Computed values

[the Bethe-Salpeter equation (on r²SCAN's bands)] BNH2 [No. 36]: BSE binding energy of the lowest singlet exciton = 0.532 eV
[r²SCAN] ferroelectric lithium tantalate [No. 161]: magnetic moment per atom = 0.0 Bohr magnetons per atom
[r²SCAN+rVV10] BaGaSnH [No. 156]: theoretical density = 5.65 g cm⁻³, E_hull (compound itself excluded from the hull) = 41 meV per atom, atomisation energy per atom = 3.37 eV atom⁻¹
[r²SCAN+U] LiNi2FeO4 [No. 139]: calculated band gap = 2.5 eV